{"compound": "Gd3YO6", "space_group": "R-3", "system": "at 600 K", "method": "DFT-r2SCAN", "frequency below which heat is carried (50%) [cm-1]": 51, "frequency below which heat is carried (90%) [cm-1]": 114}
{"compound": "SrCaMgAsP", "space_group": "No. 36", "method": "r²SCAN and r²SCAN+rVV10", "refractive indices for light polarised (along a)": 2.712, "refractive indices for light polarised (along b)": 2.686, "refractive indices for light polarised (along c)": 2.728}
{"compound": "ZnBeTe2", "space_group": "No. 160", "method": "r²SCAN+rVV10", "remark": "without LO-TO splitting", "highest zone-center phonon [cm-1]": 463}
{"compound": "ZrV2Se4", "space_group": "No. 8", "system": "300 K", "method": "DFT-r2SCAN", "frequency below which heat is carried in 100 nm grains (50%) [cm-1]": 66, "frequency below which heat is carried in 100 nm grains (90%) [cm-1]": 141}